DFT results

crystal; symmetry; case; method; remark; result
Pb2CdCs3F9; P-3m1, #164; -; PW91; doubtful; average electron effective mass 0.67 m0
Nowotny–Juza CdLiAs; -; -; HSE06; -; theoretical energy gap 0.64 eV
SrH2; Fm-3m, #225; (311)-oriented surface, 10.6 Å thick layer; HSE06@PBE; -; theoretical minimum direct energy gap 3.265 eV
Pb2K2Si2O7; P-3, #147; (10-10)-oriented surface, 14.9 Å thick layer; HSE06+D3(BJ); -; electron affinity (EA) 1.33 eV
TaBiO4; I41/amd, #141; (110)-oriented surface, 10.5 Å thick layer; SevenNet-0 (machine-learned potential); -; specific surface energy 0.57 J m-2
Pt2GeSi; Pmma, #51; -; GGA-PBEsol; -; volume per atom 15.1 Å^3/atom
Sn2GeSiO8; Cmm2, #35; Bi_Sn (site 2 of 2), 1 of 4 replaced; PBE+D3(BJ); doubtful; theoretical largest energy gap near the Fermi level 0.622 eV
Al2InP3; Imm2, #44; (100)-oriented surface, 5.9 Å thick layer; HSE06@PBE; -; electron affinity (EA) 4.67 eV
Pb8SSe3Te4; C2/m, #12; -; GGA-PBEsol; -; "lattice parameter a 15.29 Å; unit-cell parameter b 8.833 Å; unit cell dimension c 7.651 Å"
HfSnO4; P21/c; -; GGA-PBE; doubtful: it includes the strain energy of another functional's geometry; ΔE_f -2.47 eV per atom
alpha-GaF3; -; S_F, 16.7% S doping; mBJ; -; "total spin magnetic moment of the cell 1 Bohr magnetons; largest single-site spin moment (m_max) 0.709 Bohr magnetons"
LiGe2N3; Cmc21, #36; (110)-oriented surface, 14.3 Å thick layer; r²SCAN+SOC; doubtful: it includes the strain energy of another functional's geometry; specific surface energy 1.52 J m-2